DFT results

SevenNet-l3i5 (machine-learned potential) run on WC-type niobium(III) nitride, under biaxial strain of -0.75% in the (11-20) plane finished: E_strain = 2.716 meV/atom, average in-plane stress (tensile positive) = -5.210 GPa
GGA-PBEsol run on Tl2CO3 [C2/m], +4.5% biaxial strain in the (010) plane, other dimensions held finished: E_strain = 9.500 meV/atom, average in-plane stress (tensile positive) = 1.990 GPa